Simulation summary

Calculations on CaZn2In [Fm-3m] with HSE06 yield a N(E) within ~0.2 eV of E_F of 0.320 states/eV per atom.